Simulation summary

## BaBe₂P₂ (I4/mmm, tetragonal), temperature: 600, doping: 20
scattering in proportion to the density of states in r²SCAN with spin-orbit coupling results
thermoelectric power for 10²⁰ electrons/cm³ at 600 K assuming a relaxation time inversely proportional to the density of states: -135 μV K⁻¹
thermopower at p = 10²⁰ cm⁻³ and T = 600 K with a scattering rate proportional to the density of states: 107 μV K⁻¹